Task: estimate the PET-OMat-S (machine-learned potential) result for Na4Cr4PAs3 (Pmm2, #25).
Answer: shear modulus (VRH average) 28.11 GPa and Hill-averaged Young's modulus 69.01 GPa